Computed values

Al4PAs3 (Amm2) was studied in HSE06, where its computed Eg equals 2.07 eV. Within PBEsol+DMFT, CuPdPtMo (F-43m) is found to have a computed Eg of 0.00 eV. ZrZnPbAl (Pmmm) (-2.4% biaxial strain in the (001) plane) was studied in r2SCAN, where its computed Eg equals 0.00 eV. Within HSE06, Cd3STe2 (Imm2) is found to have a computed Eg of 1.37 eV. AgIn3P2Te2 (P-4m2) was studied in HSE06, where its computed Eg equals 0.81 eV. Ni6VTa (Pmm2) was studied in PBEsol, where its computed Eg equals 0.00 eV. Within r2SCAN, Co2Pt2NiAl (C2/m) (+3% uniaxial strain along [001]) is found to have a computed Eg of 0.00 eV. TiZr4LiGe4 (P4/m) was studied in r2SCAN, where its computed Eg equals 0.00 eV. Within revTPSS, hexagonal Mg2Ni (P6222) is found to have a computed Eg of 0.00 eV. TaMoCo5Pt (Amm2) was studied in HSE06, where its computed Eg equals 0.00 eV. Ag5Al2 (I4/mmm) (at 5 GPa) was studied in optB88-vdW, where its computed Eg equals 0.00 eV. CuCo8 (I4/mmm) was studied in HSE06 (remark: doubtful: it relaxed to a cell whose proportions differ from the given one's by over 8%), where its computed Eg equals 0.00 eV. ZnCdHg3S2Te3 (Pm) (+0.5% biaxial strain in the (001) plane) was studied in HSE06, where its computed Eg equals 0.00 eV. Within r2SCAN, Ga4Nb3Ti (Pmm2) (+3% biaxial strain in (001), no Poisson relaxation) is found to have a computed Eg of 0.00 eV. Cu3Ir4Fe2 (C2/m) was studied in HSE06, where its computed Eg equals 0.00 eV. RbAlSe2O8 (P-3m1) was studied in PBEsol+D3, where its computed Eg equals 2.74 eV.